Simulation summary

| crystal | space group | system | functional | remark | result |
|---|---|---|---|---|---|
| Tm2CrSbO7 | Imma | - | r²SCAN+U | 4f moments left out; the magnetic order is undecided | largest atomic moment 2.47 μB; magnetisation 0.27 T; lead of parallel spins over the best other order 0.0 meV per magnetic atom |
| Ba3ScBi3 | C2/m | - | r²SCANh | - | calculated least direct gap 1.55 eV; density 5.87 g/cm³; energy above competing phases 40 meV/atom |
| Bi1 Hf1 Mn1 O5 | Pbam, #55 | - | r²SCAN+U | - | largest atomic moment 3.35 μB; magnetisation 0.00 T; lead of parallel spins over the best other order -24 meV per magnetic atom |
| As2 Si7 Zn1 | I-4m2, #119 | - | r²SCAN+rVV10 | - | calculated band gap 0.33 eV |
| Al4 O8 Si1 | C2/m, #12 | - | DD-r²SCANH | - | excess of the least direct gap over the band gap by DD-r2SCANH 0.05 eV |
| YScTe2Se2 | P-1 | temperature: 600, bands: hse06, carriers: electrons, doping: 19 | perturbation theory (r²SCAN) | - | electronic permittivity, as AMSET was given it 21.6 |
| Mn1 O6 Pd1 Pt2 | Cmmm, #65 | - | r²SCAN+U | - | density 9.45 g/cm³; energy above competing phases -15 meV/atom |
| Nb3 P1 | I-4, #82 | - | r2SCAN | - | resistivity at 300 K of a square wire 8 nm wide in r2SCAN, with any correction for spin-orbit coupling 253.7 μΩ cm; Drude lifetime of the electrons at 300 K in r2SCAN, with any correction for spin-orbit coupling 6.4 fs; phonon-limited resistivity at 77 K by Ziman's formula in r2SCAN, with any correction for spin-orbit coupling 37.22 μΩ cm; plasma energy in r2SCAN, with any correction for spin-orbit coupling 1.71 eV; rise of the phonon-limited resistivity with temperature at 300 K 0.370 % per K; ratio of the highest to the lowest resistivity by direction in r2SCAN, with any correction for spin-orbit coupling 1.20 |
| Ca1 N3 Zr2 | C2/m, #12 | - | r²SCAN, for the best-conducting or the mean polarisation | - | energy of the lowest plasmon for the best-conducting or the mean polarisation 1.91 eV |
| Ag1 Cu1 Mg2 Sb2 | I-4c2, #120 | - | r²SCAN+rVV10 | - | bulk modulus 70 GPa |
| LaCuO3 | R-3c | (10-17) surface | r2SCAN | may be polar | surface energy 1.40 J/m² |
| copper(II) tantalate (CuTa2O6) | P2_1/c, #14 | - | HSE06, on the structure from r²SCAN+U | - | electronic permittivity 4.91 |